Simulation summary

1. Sn2CSe6 [C222]: SCAN (remark: doubtful: it includes the strain energy of another functional's geometry) energy of formation 0.29 eV per atom